Computed values

Formula & Symmetry & System & Functional & Remark & Result \\
\hline
NiCu2Zn3 & P4/mmm & - & DFT (LDA) & - & DOS within ~0.2 eV of EF 0.360 states/eV per atom \\
monoclinic SrSb2O6 & C2/m & - & DFT-PBEsol & - & ΔHf -1.89 eV atom⁻¹ \\
orthorhombic RbKPtTe2 & Imm2 & - & SOGGA11 & - & polycrystalline shear modulus in the Voigt-Reuss-Hill approximation 7.45 GPa; Hill Young's modulus EH 19.49 GPa; Voigt-Reuss-Hill Poisson ratio ν_VRH 0.308; longitudinal wave velocity of the polycrystalline aggregate 2.375 km/s; polycrystalline transverse sound velocity 1.251 km/s; Debye characteristic temperature from elastic data 121.7 K \\
orthorhombic SrCaZnAs2(110) surface & Cmc2_1 & 8.2-Å-thick slab & DFT-PBEsol & - & ionization potential (IP) 3.17 eV \\
monoclinic Ge3BiGaTe6 & Cm & neutral Cu interstitial (Cu_i), pure-element reservoirs, 33-atom supercell & DFT-r2SCAN & doubtful: it includes the strain energy of another functional's geometry & defect formation energy 0.62 eV \\
rhombohedral Cd2HgO3(10-10) surface & R-3m & 4.9-Å-thick slab & DFT (LDA) & doubtful & WF 5.42 eV \\
monoclinic IrNi5(110) surface & C2/m & 12.8-Å-thick slab & DFT-r2SCAN & doubtful & WF 4.76 eV \\
Y3Sc4N7 & Imm2 & Si substituting for N (site 3 of 7), 1 in 14 & r2SCAN+rVV10 & doubtful & total magnetic moment per cell 0.280 μB; highest spin magnetic moment among all atomic sites 0.066 μB \\
monoclinic Y4CuIn(001) surface & P2_1/m & 8.4-Å-thick slab & N12 & - & DOS within ~0.2 eV of EF 1.144 states/eV per atom \\
trigonal HfSnS2Te2 & P3m1 & neutral missing S atom (VS) (next to 3 Hf), pure-element reservoirs, 24-atom supercell & N12 & doubtful: it includes the strain energy of another functional's geometry & defect formation energy 4.12 eV \\
trigonal MgLaNi2Ga2(11-20) surface & P-3m1 & 8.4-Å-thick slab & DFT-PBEsol & - & WF 3.93 eV \\
monoclinic Cd3S2Te & Cm & - & TASK & - & calculated widest gap in the density of states around EF 1.993 eV; calculated energy of the lowest unoccupied state relative to the highest occupied state 1.993 eV \\
cubic BaCaZnIn & F-43m & neutral H interstitial (H_i), cell size N_atoms = 32 & SOGGA & - & DOS within ~0.4 eV of EF 0.703 states/eV per atom \\
fluorite CeO2 & - & H replacing O (HO), 1 in every 32 substituted & DFT-r2SCAN & - & total magnetic moment per cell 1 μB; highest spin magnetic moment among all atomic sites 0.081 μB \\
CaNiGa6 & P4/mmm & Cd substituting for Ga (5-fold site), 1 in 24 & DFT (LDA) & doubtful: the average over energy may be far from the value at the Fermi level itself, and can even change the other way & DOS within ~0.4 eV of EF 0.287 states/eV per atom \\
rhombohedral Ba2NH & R3m & - & DD-PBE0 & - & calculated widest gap in the density of states around EF 2.351 eV; calculated energy of the lowest unoccupied state relative to the highest occupied state 2.351 eV \\
AgInSe2 & R-3m & As substituting for Ag, 1 in 13 & r2SCAN+D3(BJ)-ATM & - & ΔE_sub 0.55 eV \\
monoclinic AgZnInSe3 & Cm & - & DFT-PBEsol & - & bulk modulus B0 57 GPa \\
Ba2Ag2CoO2Se2 & I4/mmm & - & N12 & - & net magnetic moment μ 0.24 μ_B/atom \\
cubic CrIr3 & Pm-3m & vanadium replacing Cr, 1 in every 8 substituted & DFT-r2SCAN & - & ΔE_sub -0.98 eV \\
YScAu2Ga2 & - & (11-20) film, about 9 Å thick, with Hg for the outermost Au & HISS+SOC & - & DOS within ~0.2 eV of EF 0.460 states/eV per atom \\
Mo6IrPt & Pm-3 & neutral Ir vacancy, 32-atom cell, from the pure elements & PET-OMat-S (machine-learned potential) & - & defect formation energy 3.38 eV \\
IrRh2Al3 & P4/mmm & (101) surface, 11.3 Å film & r2SCAN+SOC & doubtful: it includes the strain energy of another functional's geometry & surface energy 2.55 J m-2 \\
BaCdCu4O6 & C2/m & - & BLYP & - & ΔHf -1.02 eV atom⁻¹ \\
orthorhombic IrCo4Al5(010) surface & Cmmm & 10.1-Å-thick slab & DFT-HSE06 & - & WF 4.70 eV \\
tetragonal BaAu2SnSb & I-4m2 & neutral Sb-on-Sn antisite defect (SbSn), cell size N_atoms = 25 & DFT-r2SCAN & - & mean radial displacement of the defect's first coordination shell (positive outward) 0.054 angstrom; largest displacement of a host atom 0.070 angstrom \\
cubic Nb3V & Fm-3m & neutral missing Nb atom (Va_Nb) (next to 8 Nb), 32-atom supercell, V-rich conditions & DFT-r2SCAN & - & defect formation energy 1.59 eV \\
tetragonal ThFe2Ge2 & I4/mmm & - & HSE03 & - & DOS within ~0.2 eV of EF 0.472 states/eV per atom \\
SnGe2 & Cmcm & - & DFT-PBEsol & - & DOS within ~0.4 eV of EF 0.200 states/eV per atom \\
rhombohedral Hf2TaNbC4 & R-3m & neutral Ta-on-Nb antisite defect (TaNb), cell size N_atoms = 32 & DFT-HSE06 & - & DOS within ~0.4 eV of EF 0.241 states/eV per atom \\
tetragonal FeRh2Al3 & P4/mmm & - & SevenNet-0 (machine-learned potential) & - & polycrystalline shear modulus in the Voigt-Reuss-Hill approximation 47.81 GPa; Hill Young's modulus EH 130.1 GPa; C11 181.0 GPa; C12 141.6 GPa; C13 140.1 GPa; C33 197.8 GPa \\
NaCl-type ThN(001) surface & - & 12.8-Å-thick slab & DFT-r2SCAN & - & calculated bandgap 0.00 eV \\